Computed values

Calculations on the gas-phase reaction AlCl2(dmp) → AlCl2 + dmp (dmp: 3-dimethylaminopropyl) with PBE0-D3(BJ) yield an Al-L bond length in the reactant (L = leaving ligand, bound through C) of 1.965 angstrom, an Al-L bond length in the reactant (L = leaving ligand, bound through N) of 2.034 angstrom, a total Mayer-Wiberg bond order to the leaving ligand of 1.14, an atoms-in-molecules (AIM) charge on the leaving ligand in the reactant of -0.71 e and an electronic dissociation energy to unrelaxed fragments of 520 kJ mol⁻¹.